Simulation summary

r2SCAN+rVV10 predicts that LaSb(100) [Fm-3m] grown on BPO4(100) [I-4] has a minimum atom–atom distance between film and substrate of 2.68 angstrom and an interface dipole potential step ΔV of 0.349 eV.
r2SCAN+rVV10 predicts that Pt3Ge2(100) [Pnma] grown on Ta5B6(010) [Cmmm] has a minimum atom–atom distance between film and substrate of 2.04 angstrom.